{"formula": "Σ9 (221)[1-10] symmetric tilt grain boundary in face-centred cubic Al with Pb replacing Al at the boundary", "case": "one Pb atom per 0.48 nm² of boundary, pulled along its normal at 0 K with the lateral lattice held, 80-site bicrystal 5.6 Å across at its narrowest with boundaries 14 Å apart, strain counted from the clean bicrystal's length, tension positive", "xc": "DFT (r2SCAN)", "remark": "a rearranged structure's, as it has already given way in part", "normal stress (at 19.5% strain) [GPa]": 4.8}
{"formula": "fcc Au Σ9 (221)[1-10] symmetric tilt GB", "case": "pulled along its normal at 0 K with the lateral lattice held, 76-site bicrystal 5.8 Å across at its narrowest with boundaries 13 Å apart, 450 eV cutoff, strain counted from the clean bicrystal's length, tension positive", "xc": "RPBE", "remark": "not fully relaxed", "normal stress (at 9.75% strain) [GPa]": 3.9, "normal stress (at 10.5% strain) [GPa]": 4.0, "normal stress (at 15% strain) [GPa]": 3.8, "normal stress (at 18% strain) [GPa]": 3.4}